[r2SCAN] Zr3SnS [Pnma]: 3p orbital population per S atom (occupied states) = 4.3, occupied S 3p band centre relative to E_F = -6.17 eV
[r2SCAN] Y4HfIr5 [P4/mmm]: 4d orbital population per Y atom (occupied states) = 2.1, occupied Y 4d band centre relative to E_F = -2.85 eV, 5d orbital population per Hf atom (occupied states) = 2.9, occupied Hf 5d band centre relative to E_F = -3.70 eV, 5d orbital population per Ir atom (occupied states) = 8.1, occupied Ir 5d band centre relative to E_F = -2.72 eV
[r2SCAN] Cs3AmF7 [Cm]: 2p orbital population per F atom (occupied states) = 5.6, band center ε_2p − E_VBM of occupied F states = -2.47 eV
[r2SCAN] La2Ni5Zn2 [R-3m]: 5d orbital population per La atom (occupied states) = 2.7, occupied La 5d band centre relative to E_F = -2.64 eV, 4f orbital population per La atom (occupied states) = 0.2, occupied La 4f band centre relative to E_F = -1.80 eV, 3d orbital population per Ni atom (occupied states) = 8.9, occupied Ni 3d band centre relative to E_F = -1.78 eV
[r2SCAN] Nb4Ni2N [Fd-3m]: 4d orbital population per Nb atom (occupied states) = 4.1, occupied Nb 4d band centre relative to E_F = -2.38 eV, 3d orbital population per Ni atom (occupied states) = 8.8, occupied Ni 3d band centre relative to E_F = -2.17 eV, 2p orbital population per N atom (occupied states) = 4.0, occupied N 2p band centre relative to E_F = -5.89 eV
[r2SCAN+U] Cs2Cu2P6O18·8H2O [P-1]: 5p orbital population per Cs atom (occupied states) = 6.0, band center ε_5p − E_VBM of occupied Cs states = -5.74 eV, 3d orbital population per Cu atom (occupied states) = 9.2, band center ε_3d − E_VBM of occupied Cu states = -2.85 eV, 1s orbital population per H atom (occupied states) = 0.4, band center ε_1s − E_VBM of occupied H states = -6.86 eV
[r2SCAN] Rb7NaGe8 [Pa-3]: 4p orbital population per Rb atom (occupied states) = 6.0, band center ε_4p − E_VBM of occupied Rb states = -11.88 eV, 4s orbital population per Ge atom (occupied states) = 1.6, band center ε_4s − E_VBM of occupied Ge states = -6.71 eV, 4p orbital population per Ge atom (occupied states) = 3.0, band center ε_4p − E_VBM of occupied Ge states = -1.21 eV
[r2SCAN+rVV10] AgPtH2Cl8 [C2/m]: 3p orbital population per Cl atom (occupied states) = 5.3, band center ε_3p − E_VBM of occupied Cl states = -2.43 eV
[r2SCAN+rVV10] BaScSe2 [R-3m]: 5p orbital population per Ba atom (occupied states) = 6.0, occupied Ba 5p band centre relative to E_F = -14.43 eV, 3d orbital population per Sc atom (occupied states) = 1.8, 4p orbital population per Se atom (occupied states) = 5.0, occupied Se 4p band centre relative to E_F = -4.32 eV
[r2SCAN] La6RhPd3 [P21/c]: 5d orbital population per La atom (occupied states) = 2.0, occupied La 5d band centre relative to E_F = -1.88 eV, 4f orbital population per La atom (occupied states) = 0.2, occupied La 4f band centre relative to E_F = -2.21 eV, 4d orbital population per Rh atom (occupied states) = 8.3, occupied Rh 4d band centre relative to E_F = -3.01 eV
[r2SCAN] PtAgAu2Sn6 [P21/c]: 5d orbital population per Pt atom (occupied states) = 9.0, occupied Pt 5d band centre relative to E_F = -3.84 eV, 4d orbital population per Ag atom (occupied states) = 9.7, occupied Ag 4d band centre relative to E_F = -5.46 eV, 5d orbital population per Au atom (occupied states) = 9.6, occupied Au 5d band centre relative to E_F = -5.02 eV
[r2SCAN] TbRhSn [P-62m]: 5d orbital population per Tb atom (occupied states) = 2.1, occupied Tb 5d band centre relative to E_F = -2.34 eV, 4d orbital population per Rh atom (occupied states) = 8.4, occupied Rh 4d band centre relative to E_F = -2.27 eV, 5s orbital population per Sn atom (occupied states) = 1.3, occupied Sn 5s band centre relative to E_F = -7.76 eV
[r2SCAN] NiCu [Pnma]: 3d orbital population per Ni atom (occupied states) = 8.9, occupied Ni 3d band centre relative to E_F = -1.88 eV, 3d orbital population per Cu atom (occupied states) = 9.8, occupied Cu 3d band centre relative to E_F = -3.04 eV
[r2SCAN+rVV10] C16H38Cl2CuN6O8 [P-1]: 2p orbital population per C atom (occupied states) = 2.9, band center ε_2p − E_VBM of occupied C states = -5.68 eV, 2p orbital population per O atom (occupied states) = 4.6, band center ε_2p − E_VBM of occupied O states = -4.56 eV, 3p orbital population per Cl atom (occupied states) = 1.4, band center ε_3p − E_VBM of occupied Cl states = -9.21 eV
[r2SCAN+rVV10] Tl2Sn2S5 [C2/c]: 3p orbital population per S atom (occupied states) = 4.6, band center ε_3p − E_VBM of occupied S states = -2.20 eV
[r2SCAN] Gd2Pd6Si [R-3m]: 5d orbital population per Gd atom (occupied states) = 1.9, occupied Gd 5d band centre relative to E_F = -3.24 eV, 4f orbital population per Gd atom (occupied states) = 7.1, occupied Gd 4f band centre relative to E_F = -5.64 eV, 4d orbital population per Pd atom (occupied states) = 9.3, occupied Pd 4d band centre relative to E_F = -3.53 eV
[r2SCAN+rVV10] Sb4Te3 [R-3m]: 5s orbital population per Sb atom (occupied states) = 1.9, occupied Sb 5s band centre relative to E_F = -9.41 eV, 5p orbital population per Sb atom (occupied states) = 3.0, occupied Sb 5p band centre relative to E_F = -3.76 eV, 5s orbital population per Te atom (occupied states) = 1.9, occupied Te 5s band centre relative to E_F = -11.78 eV
[r2SCAN] Ti2NiIr2CuGa2 [P-4m2]: 3d orbital population per Cu atom (occupied states) = 9.7, occupied Cu 3d band centre relative to E_F = -3.52 eV, 4s orbital population per Ga atom (occupied states) = 1.2, occupied Ga 4s band centre relative to E_F = -7.88 eV, 4p orbital population per Ga atom (occupied states) = 2.7, occupied Ga 4p band centre relative to E_F = -4.08 eV
[r2SCAN+rVV10] PuBr3·6H2O [P2/c]: 6d orbital population per Pu atom (occupied states) = 1.2, band center ε_6d − E_VBM of occupied Pu states = -5.34 eV, 5f orbital population per Pu atom (occupied states) = 5.2, band center ε_5f − E_VBM of occupied Pu states = -0.61 eV, 2p orbital population per O atom (occupied states) = 4.9, band center ε_2p − E_VBM of occupied O states = -6.51 eV
[r2SCAN] ScRu2RhC [P4/mmm]: 2p orbital population per C atom (occupied states) = 3.2, occupied C 2p band centre relative to E_F = -5.85 eV
[r2SCAN] Sc3Ir2Pt [P4/mmm]: 3d orbital population per Sc atom (occupied states) = 1.8, occupied Sc 3d band centre relative to E_F = -3.13 eV, 5d orbital population per Ir atom (occupied states) = 8.1, occupied Ir 5d band centre relative to E_F = -3.15 eV, 5d orbital population per Pt atom (occupied states) = 9.0, occupied Pt 5d band centre relative to E_F = -3.89 eV
[r2SCAN] Sc8C3NSe3 [R-3m]: 3d orbital population per Sc atom (occupied states) = 1.7, occupied Sc 3d band centre relative to E_F = -2.79 eV, 2p orbital population per C atom (occupied states) = 3.5, occupied C 2p band centre relative to E_F = -2.37 eV, 2p orbital population per N atom (occupied states) = 4.3, occupied N 2p band centre relative to E_F = -3.80 eV
[r2SCAN] Ir3Au2In8 [Cmmm]: 5p orbital population per In atom (occupied states) = 2.0, occupied In 5p band centre relative to E_F = -3.84 eV
[r2SCAN] La5Cu2Au3Al15 [I4mm]: 5d orbital population per Au atom (occupied states) = 9.5, occupied Au 5d band centre relative to E_F = -5.73 eV, 3p orbital population per Al atom (occupied states) = 2.2, occupied Al 3p band centre relative to E_F = -3.01 eV